DFT results

* monoclinic molybdenum telluride MoTe2 [P2_1/m], nanosheet, 1L nanosheet: rev-vdW-DF2 formation energy -0.16 eV per atom
* tetragonal strontium hafnium lead oxide Sr2HfPbO6 [P4/mmm]: DFT-PBEsol (remark: doubtful) hole mass (harmonic mean over directions) 1.171 m_e
* InNb2C MAX phase, neutral niobium antisite on the indium site (NbIn), 32-atom supercell: DFT-PBE mean outward shift of the defect site's first shell of neighbours -0.010 Å, largest shift of a host atom 0.022 Å
* hexagonal Cu2ScN2I [P-6m2], (11-20) surface plane, 6.5 Å slab: PET-MAD-S 1.6 (machine-learned potential) surface energy 0.57 J/m²
* orthorhombic MgCO3 [Pnma], (1 1 0) surface plane, 9.4 Å slab: DFT-HSE06 calculated smallest direct gap 5.869 eV
* rhombohedral lanthanum cobalt germanide LaCo2Ge [R-3m], (11-20) surface plane, 4.0 Å slab: DFT (LDA) mean distance to the nearest neighbour 2.278 Å, distance between the film's outermost nuclei 2.864 Å, shortest distance between two atoms 2.263 Å
* NiAs-type CrTe [P6_3/mmc], (11-20) surface plane, 4.0 Å slab: DFT-PBEsol surface energy 0.48 J/m²
* W3MoO12 [Amm2], Cl substituting for O (site 4 of 5), 1 in 24: DFT-PBEsol lattice constant a 5.268 Å, lattice constant b 10.54 Å, mean distance from the doped site to its nearest neighbour 2.292 Å